{"compound": "threefold-coordinated Si atom bonded to two Si and one O, close to the SiO2/Si(001) interface", "system": "1.2 Å into the Si from interface 1, total charge 0, reaction: Si• + HF → Si-F + H", "method": "RPBE", "remark": "one path at one site in one model; the released atom ends up bonded, not free; more than one step, with one saddle converged; not checked against measurements", "energy of the transition state with respect to the neutral dangling bond plus free HF [eV]": 0.87}
{"compound": "Ge dangling bond back-bonded to three Ge atoms near the GeO2/Ge(001) interface", "system": "1.5 Å into the Ge from interface 2, total charge 0, reaction: Ge• + HF → Ge-F + H", "method": "HSE06 hybrid DFT", "remark": "one path at one site in one model; the released atom ends up bonded, not free; more than one step, with one saddle converged; not checked against measurements", "energy of the transition state with respect to the neutral dangling bond plus free HF [eV]": 1.38}